When Sb substituting for Te (next to 4 Cd) in MgCd5S4Te2 (P3m1) (1 in 8) is calculated with GAM (remark: doubtful: it includes the strain energy of another functional's geometry), the substitution energy is 1.3 eV.
We ran PBEsol on a neutral missing Pb atom (site 5 of 5) in Pb$_{5}$CdSe$_{3}$Te$_{3}$ (Pmm2) (24-atom supercell, elemental reference states) and found that its defect formation energy is 1.8 eV.
When the (10-10) surface of TiPd7Cu4 (P-3m1) (7.4 Å film) is calculated with MACE-MPA-0 (machine-learned potential), the surface energy is 1.4 J/m².
We ran r2SCAN on neutral interstitial N in hafnium iron germanide Hf$_{6}$FeGe$_{2}$ (P31m) (27-atom simulation cell) and found that its largest shift of a host atom is 0.719 Å.
When a (0001)-oriented surface of scandium sulfide Sc$_{3}$S$_{2}$ (R$\bar{3}$c) (5.8 Å slab) is calculated with PBEsol, the density of states within about 0.2 eV of the Fermi level is 1.324 states/eV per atom.
When Ta substituting for Sc in ScPt2Ag (I4/mmm) (1 in 8) is calculated with r2SCAN, the density of states within about 0.4 eV of the Fermi level is 0.347 states/eV per atom.
When a neutral Zn antisite on the Fe site (site 2 of 3) in intermetallic Fe$_{3}$ZnAl$_{4}$ (P4/mmm) (32-atom simulation cell) is calculated with r2SCAN (remark: doubtful), the density of states within about 0.4 eV of the Fermi level is 0.446 states/eV per atom, the spin polarisation near the Fermi level is -31.99 %, the net spin moment of the cell is 11.69 μB and the largest spin moment on one atom is 2.122 μB.
When the (11$\bar{2}$0) Th$_{2}$N$_{2}$S surface (P$\bar{3}$m1) (15.9 Å slab) is calculated with r2SCAN, the ionization potential is 3.7 eV.